Computed values

When Pt$_\text{Ga}$ in zinc-blende GaAs (charge +1, spin 1, about Cs symmetry, nucleus: As with 4 Ga at 2.45 to 2.46 Å, 6.16 Å from the atom with the most spin, mean of 2 alike) is calculated with PBEsol on HSE06 geometries (remark: the ground state is unsure; sensitive to the k-mesh; rough, as it's sensitive to the k-mesh), the ⁷⁵As nuclear quadrupole coupling constant is 8.72 MHz.